Q: What does r2SCAN+rVV10 give for Sb3AsS6 in No. 26?
A: The binding energy of chains is 418 meV/Å.

Q: What does r2SCAN+rVV10 give for In2BiSe4I in No. 62?
A: The binding energy of chains is 543 meV/Å.